Crystal & Space group & Case & Functional & Calculated smallest direct gap [eV] \\
\hline
BiSbTe$_{3}$ & - & atomically thin sheet & WC & 0.993 \\
Sc$_{4}$InN$_{5}$ & R$\bar{3}$m & biaxial ε$_{∥}$ = +1.6%, (0001) plane & PBE & 1.527 \\
Ba$_{2}$ZrTiO$_{6}$ & P4/mmm & biaxial ε$_{∥}$ = -1%, (110) plane & rev-vdW-DF2 & 2.298 \\
TaSbO$_{5}$ & I4mm & - & AM05 & 2.059 \\
Sn$_{2}$SSe & - & atomically thin sheet & HSE06@PBE & 1.389 \\
Mg$_{3}$ZnO$_{4}$ & C2/m & - & HSEsol & 5.496 \\
HfSnGe$_{4}$Si$_{2}$O$_{16}$ & Cm & biaxial ε$_{∥}$ = -3%, (100) plane & HSE06@PBE & 4.692 \\
SrSn$_{2}$O$_{3}$ & P2$_{1}$/m & - & PBEsol & 1.786 \\